First-principles data

freestanding (101)-oriented tetragonal ZrO₂ (P42/nmc) thin film with a thickness of 6 cation layers, indexed on a 3.6 × 3.6 × 5.2 Å cell, with 2 H2O taken up on each face, doped with 2 La for Zr and 1 O vacancy per 45 Å² cell, dopants in the second cation layer
functional: r²SCAN+rVV10
remark: not checked against measurements; includes a lasting rearrangement of the host
mean change on doping in the bond vectors of cation layer 1, counted from the face near the dopants: 0.70 Å
mean change on doping in the bond vectors of cation layer 2, counted from the face near the dopants: 0.48 Å
mean change on doping in the bond vectors of cation layer 3, counted from the face near the dopants: 0.09 Å
mean change on doping in the bond vectors of cation layer 4, counted from the face near the dopants: 0.04 Å
mean change on doping in the bond vectors of cation layer 5, counted from the face near the dopants: 0.02 Å
mean change on doping in the bond vectors of cation layer 6, counted from the face near the dopants: 0.01 Å

freestanding (101)-oriented tetragonal HfO₂ (P42/nmc) thin film with a thickness of 6 cation layers, a × b × c = 3.6 × 3.6 × 5.2 Å for indexing, unterminated, 1 Al_Hf and 1 H_i in a 45 Å² surface cell, dopants in the sub-surface cation layer
functional: r²SCAN+rVV10
remark: not checked against measurements; the doped film is only metastable
mean change on doping in the bond vectors of cation layer 1, counted from the face near the dopants: 0.50 Å
mean change on doping in the bond vectors of cation layer 2, counted from the face near the dopants: 0.32 Å
mean change on doping in the bond vectors of cation layer 3, counted from the face near the dopants: 0.11 Å
mean change on doping in the bond vectors of cation layer 4, counted from the face near the dopants: 0.04 Å
mean change on doping in the bond vectors of cation layer 5, counted from the face near the dopants: 0.02 Å
mean change on doping in the bond vectors of cation layer 6, counted from the face near the dopants: 0.02 Å